Compound	Symmetry	Case	Functional	Remark	Result	measured
Bi2Au	Fm-3m	-	PBE	-	mean Fermi velocity ⟨vF⟩ 12.63 10⁵ m/s	-
CdNa2Cl4	Pbam	-	PBEsol	-	theoretical band gap 3.65 eV	-
MoWS4	P-6m2	neutral lithium interstitial, 24 atoms per supercell, pure elements as reference	r2SCAN+rVV10	doubtful: it includes the strain energy of another functional's geometry	defect formation enthalpy ΔHf -0.42 eV	-
GeC5	P3m1	(11-20)-oriented surface, 5.5 Å thick layer	LDA	doubtful: it includes the strain energy of another functional's geometry	surface energy -0.56 J/m2	-
SnSiO4	Pc	-	MACE-MPA-0 (machine-learned potential)	-	shear modulus (VRH average) 18.00 GPa; VRH Young's modulus 42.13 GPa; νH 0.171	-
Zr2PbBaO6	P4/mmm	-	MACE-MPA-0+D3(BJ) (machine-learned potential)	-	cell volume per atom 14.9 Å3/atom	-
InSc4N5	R-3m	neutral oxygen interstitial, 30-atom host supercell	PBE	-	maximum atomic displacement in the host lattice 0.661 Å	-
ZnSiN2	R3m	-	PET-OMAD-S (machine-learned potential)	-	enthalpy of formation -0.63 eV atom⁻¹	-
CrVSe2	P-3m1	(10-10)-oriented surface, 6.3 Å thick layer	PBEsol	not the ground state	surface energy 0.56 J/m2	-
Si8Ge7Sn	Cm	neutral vacancy on the silicon sublattice (site 2 of 8), 48-atom host supercell	PBE	-	theoretical HOMO-LUMO energy gap ΔEHL 0.000 eV	-
GaInP2	P3m1	-	r2SCAN	-	a-axis length 4.001 Å; cell length c 6.622 Å; theoretical density 4.460 g cm⁻³; average nearest-neighbor distance ⟨dNN⟩ 2.413 Å; shortest nearest-neighbor distance 2.362 Å	-
AlGaSb2	P3m1	(11-20)-oriented surface, 6.5 Å thick layer	PBEsol	-	average nearest-neighbor distance ⟨dNN⟩ 2.642 Å; slab thickness between the outermost nuclei 4.846 Å; shortest nearest-neighbor distance 2.618 Å	-
ZrSn2S6	C2/m	sheet, 2 layers	LDA	-	E_vac − E_CBM 5.98 eV	-
2H-SiC	P63mc	(10-10)-oriented surface, 13.3 Å thick hydrogen-passivated film	LDA	-	ionization energy 5.11 eV	-
Ag2Th	P6/mmm	(11-20)-oriented surface, 7.2 Å thick layer	r2SCAN	-	average nearest-neighbor distance ⟨dNN⟩ 2.942 Å; slab thickness between the outermost nuclei 4.964 Å; shortest nearest-neighbor distance 2.804 Å	-
In4AlGa3As4Sb4	R3m	-	PBE	-	cell volume per atom 29.8 Å3/atom	-
NbTaTi2Si2Ge2	Pmm2	-	PET-OMat-S (machine-learned potential)	-	highest Γ-point phonon frequency of the simulation cell 382.0 1/cm; mixing enthalpy with respect to Pmmn TiNbSiGe and Pmmn TiTaSiGe -0.022 meV atom⁻¹	-
ZnMg3O4	P2/m	copper substituting for zinc, sublattice concentration 1/4	HSE06	-	theoretical HOMO-LUMO energy gap ΔEHL 3.128 eV; total magnetization of the cell 1 Bohr magnetons; highest spin moment of any atom 0.729 Bohr magnetons	-
TiGeO4	Cmmm	-	rigid-ion Morse (force field)	-	cell volume per atom 9.9 Å3/atom	-
rock-salt YN	-	(110)-oriented surface, 5.1 Å thick layer	PET-MAD-S 1.6 (machine-learned potential)	-	surface energy 2.73 J/m2	-
Co2FeAl	P4/mmm	molybdenum substituting for iron, 12.5% Mo-doped	LDA	-	near-Fermi-level density of states (DOS, window half-width ≈ 0.4 eV) 0.698 states/eV per atom; spin polarization around the Fermi energy -17.15 %; total magnetization of the cell 34.91 Bohr magnetons; highest spin moment of any atom 2.662 Bohr magnetons	-
In	I4/mmm	(001)-oriented surface, 9.1 Å thick layer	PET-MAD-S 1.6 (machine-learned potential)	-	surface energy 0.44 J/m2	In (I4/mmm): mean surface energy = 0.674 J/m² (high temperature, near melting point)
Si2CGe	Cm	(010)-oriented surface, 6.9 Å thick layer	PBE	-	average nearest-neighbor distance ⟨dNN⟩ 1.989 Å; slab thickness between the outermost nuclei 6.424 Å; shortest nearest-neighbor distance 1.804 Å	-
VMoCo2Si2	Pmn21	-	LDA	-	near-Fermi-level density of states (DOS, window half-width ≈ 0.4 eV) 0.745 states/eV per atom	-